zincblende GaAs, substitutional Co on the Ga site, charge -1, spin 3/2, about Td symmetry, nucleus: Ga with 4 As at 2.45 to 2.46 Å, 6.94 Å from the atom with the most spin, mean of 12 alike by DD-PBE0 on HSE06 geometries → spin density integrated over the atom's Voronoi cell 0.000 electrons
HfZrO4 [Pc], substitutional La on the Hf site complexed with substitutional Sc on the Hf site, polar orthorhombic phase, Hf and Zr in alternate (001) planes, charge -1, spin 1/2, about C1 symmetry, nucleus: Hf with 7 O at 2.05 to 2.20 Å, 3.12 Å from the atom with the most spin by PBEsol on HSE06 geometries (remark: this charge is never the stable one) → spin density integrated over the atom's Voronoi cell -0.005 electrons
4H-SiC [P63mc], substitutional Mg on the Si site complexed with substitutional Sc on the Si site, 4H polytype, charge +1, spin 2, on the hexagonal site of Si and the quasi-cubic site of Si, about Cs symmetry, nucleus: Sc with 5 C at 2.09 to 2.87 Å, part of the defect, 2.16 Å from the atom with the most spin by PBEsol on HSE06 geometries (remark: the ground state is unsure; not a gapped ground state in this method) → spin density integrated over the atom's Voronoi cell 0.136 electrons
wurtzite AlN, substitutional Ca on the Al site complexed with substitutional Ca on the Al site, charge -1, spin 1/2, about Cs symmetry, nucleus: Al with 4 N at 1.87 to 1.90 Å, 4.5 Å from the atom with the most spin, mean of 2 alike by r²SCAN on HSE06 geometries → spin density integrated over the atom's Voronoi cell 0.004 electrons
monoclinic HfO2 [P21/c], Nb on Hf's site next to interstitial F, charge +1, spin 1/2, about C1 symmetry, nucleus: Hf with 7 O at 2.04 to 2.24 Å, 4.23 Å from the atom with the most spin by r²SCAN on HSE06 geometries → spin density integrated over the atom's Voronoi cell 0.005 electrons
m-ZrO2, substitutional Hf on the Zr site complexed with substitutional Ta on the Zr site, charge 0, spin 1/2, about C1 symmetry, nucleus: Hf with 7 O at 2.05 to 2.26 Å, part of the defect, 3.45 Å from the atom with the most spin by DD-PBE0 on HSE06 geometries → spin density integrated over the atom's Voronoi cell 0.000 electrons
wurtzite GaN [P63mc], Mn on Ga's site next to O on N's site, charge +1, spin 2, about Cs symmetry, nucleus: Mn with 3 N at 1.93 to 1.94 Å and 1 O at 2.15 Å, part of the defect and with the most spin by PBEsol on HSE06 geometries → spin density integrated over the atom's Voronoi cell 3.601 electrons
bixbyite Y2O3, substitutional Si on the Y site complexed with substitutional Si on the Y site, charge +1, spin 1/2, on the Y site with 6 O at a mean 2.28 Å and the Y site with 6 O at a mean 2.28 Å, about C1 symmetry, nucleus: Y with 6 O at 2.17 to 2.56 Å, with the most spin by PBEsol on HSE06 geometries (remark: this charge is never the stable one) → spin density integrated over the atom's Voronoi cell 0.255 electrons
3C-GaP, substitutional Zn on the Ga site complexed with substitutional Zn on the Ga site, charge -1, spin 1/2, about C2v symmetry, nucleus: P with 4 Ga at 2.35 to 2.37 Å, 3.84 Å from the atom with the most spin, mean of 4 alike by DD-PBE0 on HSE06 geometries (remark: probably depends on the cell's size) → spin density integrated over the atom's Voronoi cell 0.018 electrons
rutile SnO2, substitutional Ga on the Sn site complexed with substitutional Sb on the Sn site, charge +1, spin 1/2, about Cs symmetry, nucleus: Sn with 6 O at 2.07 Å, 4.66 Å from the atom with the most spin by DD-PBE0 on HSE06 geometries → spin density integrated over the atom's Voronoi cell -0.001 electrons
diamond cubic Si [Fd-3m], Pt on a lattice site complexed with Sb on a lattice site, charge 0, spin 1/2, about Cs symmetry, nucleus: Si with 3 Si at 2.33 to 2.35 Å and 1 Sb at 2.53 Å, 4.07 Å from the atom with the most spin by HSE06 → spin density integrated over the atom's Voronoi cell 0.033 electrons, PAW-sphere s spin population of the atom 0.002 electrons, integrated p spin density inside the atomic PAW sphere 0.012 electrons, atomic d spin population ρ_d (PAW sphere) 0.001 electrons
β-Si3N4, substitutional Ag on the Si site, charge +1, spin 2, about Cs symmetry, nucleus: Si with 4 N at 1.71 to 1.74 Å, 4.14 Å from the atom with the most spin, mean of 2 alike by r²SCAN on HSE06 geometries (remark: the ground state is unsure) → spin density integrated over the atom's Voronoi cell 0.003 electrons
α-quartz SiO2 [P3221], N on O's site next to interstitial Na, charge -1, spin 1/2, about C1 symmetry, nucleus: Si with 4 O at 1.66 to 1.76 Å, with the most spin by HSE06 (remark: this charge is never the stable one) → spin density integrated over the atom's Voronoi cell 0.457 electrons, PAW-sphere s spin population of the atom 0.087 electrons, integrated p spin density inside the atomic PAW sphere 0.101 electrons, atomic d spin population ρ_d (PAW sphere) 0.026 electrons
diamond (C), Tc on a lattice site, charge +1, spin 1, about Td symmetry, nucleus: C with 3 C at 1.51 Å and 1 Tc at 1.84 Å, 1.84 Å from the atom with the most spin, mean of 4 alike by r²SCAN on HSE06 geometries → spin density integrated over the atom's Voronoi cell 0.019 electrons
HfSiO4 [I41/amd], substitutional P on the Si site complexed with substitutional Ti on the Hf site, charge 0, spin 1/2, about C2v symmetry, nucleus: Hf with 8 O at 2.11 to 2.27 Å, 3.71 Å from the atom with the most spin, mean of 2 alike by DD-PBE0 on HSE06 geometries → spin density integrated over the atom's Voronoi cell 0.003 electrons
rutile (TiO2), substitutional Ru on the Ti site, charge +1, spin 3/2, about D2h symmetry, nucleus: Ru with 6 O at 1.92 to 1.96 Å, part of the defect and with the most spin by HSE06 → spin density integrated over the atom's Voronoi cell 2.082 electrons, PAW-sphere s spin population of the atom 0.008 electrons, integrated p spin density inside the atomic PAW sphere 0.006 electrons, atomic d spin population ρ_d (PAW sphere) 2.057 electrons